a-InGaZnO4 (low density, 4.75 g/cc), Zn atom (neighbours O at 1.93, 1.97, 2.03 and 2.05 Å; nearest metal Zn at 2.99 Å), pristine, quenched model 1 by LAK ΔSCF on r2SCAN geometries (remark: not checked against measurements; a learned potential made the glass) => EB(Zn 2p) − ⟨EB(Zn 2p, defect-free film)⟩ -0.51 eV